DFT results

[r²SCAN+U+rVV10] Tl2VCl3F (Immm): sizes of spin moments (with spin-orbit coupling, V) = 2.19 μB
[r2SCAN] O4Sr3Zn (Cmmm, no. 65): hole mass (along a) = 0.98 m_e, hole mass (along c) = 0.99 m_e, hole mass (along b) = 7.9 m_e
[r²SCAN+SOC] K2SiTe4Zn (I-42m, no. 121): valence spin splitting = 0.00 meV, conduction spin splitting = 0.00 meV, conduction spin splitting coefficient α = 0.11 eV Å
[r²SCAN+rVV10] AgMn(IO3)4 (P-1): mean Bader basin volume (Ag) = 18.5 Å³, mean Bader basin volume (Mn) = 7.8 Å³, mean Bader basin volume (I) = 16.0 Å³, mean Bader basin volume (O) = 14.0 Å³
[r²SCAN+U+rVV10] MnSO3·3H2O (P2_12_12_1, no. 19): Curie Weiss temperature = -9.1 K
[r2SCAN] AgScZn4 (P6/mmm, no. 191): shear modulus = 42.3 GPa, Young's modulus = 110 GPa, Poisson ratio = 0.30, density = 7.15 g/cm³, hydrostatic bulk modulus = 90.1 GPa, universal anisotropy index = 0.43
[HSE06] AsO6VZn (P-31c, no. 163): computed band gap = 2.72 eV
[r²SCAN+rVV10] CaIn2Te4Y (P2/m, no. 10): permittivity at 633 nm (ε1) = 12, permittivity at 633 nm (ε2) = 5.2
[r2SCAN] D019 lanthanum trialuminide: width of hyperbolic range = 0.00 eV, mean interband ε2 from 800 to 2500 nm = 36
[r²SCAN+rVV10] C4H4O4Pb (P2_1/c, no. 14): elastic constant (C11) = 38.6 GPa, elastic constant (C12) = 13.0 GPa, elastic constant (C13) = 21.2 GPa, elastic constant (C22) = 41.9 GPa, elastic constant (C23) = 16.4 GPa, elastic constant (C33) = 38.4 GPa
[r²SCAN+U] La2MnO6Zn (C2/m, no. 12): shear modulus = 48.3 GPa, Young's modulus = 133 GPa, Poisson ratio = 0.37, density = 6.94 g/cm³, hydrostatic bulk modulus = 171 GPa, universal anisotropy index = 5.8
[r²SCAN+rVV10] Ag2Ba3P4Zn2 (P-3m1, no. 164): states at the Fermi level per eV per atom of its element (Ba 5d) = 0.014, states at the Fermi level per eV per atom of its element (Ag 4d) = 0.016, states at the Fermi level per eV per atom of its element (Zn 3d) = 0.00, states at the Fermi level per eV per atom of its element (P 3p) = 0.036
[r2SCAN] MgMn3Pd6 (P-1, no. 2): electrons per atom (filled shells, Mn 3d) = 5.4, band centre from the Fermi level (filled shells, Mn 3d) = -3.21 eV, electrons per atom (filled shells, Pd 4d) = 9.5, band centre from the Fermi level (filled shells, Pd 4d) = -2.88 eV
[r²SCAN+SOC] B2BaO6Po (R-3, no. 148): valence spin splitting = 0.00 meV, valence spin splitting coefficient α = 0.00 eV Å, conduction spin splitting = 0.00 meV, conduction spin splitting coefficient α = 0.00 eV Å
[r2SCAN] La4Ga2N (C2/m): volume = 26.6 Å³ per atom
[r²SCAN+rVV10] BaBr2HgO2Pb (Cm, no. 8): elastic constant (C46) = -1.4 GPa